formula & system & functional & remark & formation energy relative to ½ Br$_2$(g) [eV] \\
\hline
rock-salt sodium bromide & V$_\text{Br}^{0}$ center, net charge 0, unpaired electrons: 1 & RPA+ on HSE06's orbitals & this method missed its lab check & 4.68 \\